Simulation summary

According to r2SCAN+rVV10, tetragonal Sn(100)/CaCu5-type ThIr5(11-21) has an ideal work of separation of 3.07 J/m², a minimum atom–atom distance between film and substrate of 2.58 angstrom and a contact potential of -0.439 eV.
At the r2SCAN+rVV10 level, face-centered cubic Pt(111)/rhombohedral KLaO2(0001) (remark: this method failed a lab check: work of separation) shows an ideal work of separation of 0.637 J/m².
According to r2SCAN+rVV10, face-centered cubic Al(100)/hexagonal CaIn2P2(0001), coincidence cell 3 (remark: this method failed a lab check: work of separation) has an ideal work of separation of 1.65 J/m².
According to r2SCAN+rVV10, cubic BaF2(110)/zinc-blende BN(110) has an ideal work of separation of 0.827 J/m², a minimum atom–atom distance between film and substrate of 1.48 angstrom and an interface dipole of -2.60 eV.
At the r2SCAN+rVV10 level, cubic GaSb(110)/orthorhombic GeS(100) shows an ideal work of separation of 0.284 J/m², a minimum atom–atom distance between film and substrate of 3.38 angstrom and an interface dipole of -0.127 eV.
At the r2SCAN+rVV10 level, rhombohedral RbDyO2(10-11)/cubic GaAs(110) shows an ideal work of separation of 0.846 J/m², a minimum atom–atom distance between film and substrate of 1.86 angstrom and an interface dipole of -3.10 eV.
At the r2SCAN+rVV10 level, orthorhombic NiSi(111)/orthorhombic CuSe2(010) shows an ideal work of separation of 1.70 J/m², a minimum atom–atom distance between film and substrate of 2.33 angstrom and a contact potential of -0.457 eV.
According to r2SCAN+rVV10, full-Heusler Co2FeGa(111)/fcc Cu(111), coincidence cell 2 has an ideal work of separation of 3.46 J/m², a minimum atom–atom distance between film and substrate of 2.28 angstrom and a contact potential of -0.890 eV.
At the r2SCAN+rVV10 level, Fd-3m TiW(110) [bcc (110)] on F-43m BP(110) (remark: this method failed a lab check: work of separation) shows an ideal work of separation of 4.55 J/m².
At the r2SCAN+rVV10 level, I-42d ZnSnAs2(110) on P-3m1 BaMg2Sb2(0001) shows an ideal work of separation of 0.731 J/m², a minimum atom–atom distance between film and substrate of 2.54 angstrom and an interface dipole of 0.829 eV.
According to r2SCAN+rVV10, Fd-3m Ge(110) on I-42d CuInS2(110) has an ideal work of separation of 1.68 J/m², a minimum atom–atom distance between film and substrate of 2.33 angstrom and an interface dipole of 0.00360 eV.
According to r2SCAN+rVV10, tetragonal FePt(101)/hexagonal Ru(0001) has an ideal work of separation of 4.96 J/m², a minimum atom–atom distance between film and substrate of 2.65 angstrom and a contact potential of -0.351 eV.
According to r2SCAN+rVV10, monoclinic ZrS3(001)/rhombohedral Bi2Te2S(0001), coincidence cell 2 has an ideal work of separation of 0.295 J/m², a minimum atom–atom distance between film and substrate of 3.73 angstrom and an interface dipole of -0.0229 eV.
At the r2SCAN+rVV10 level, tetragonal Ni3P(100)/orthorhombic ThS2(100) (remark: this method failed a lab check: work of separation) shows an ideal work of separation of 1.96 J/m².
According to r2SCAN+rVV10, monoclinic SrBi2O4(100)/orthorhombic PdSe2(001) has an ideal work of separation of 0.328 J/m², a minimum atom–atom distance between film and substrate of 3.40 angstrom and an interface dipole of -0.342 eV.
At the r2SCAN+rVV10 level, β-DyH2(110)/monoclinic InGa3N4(010) [wurtzite (11-20)] (remark: this method failed a lab check: work of separation) shows an ideal work of separation of 1.85 J/m².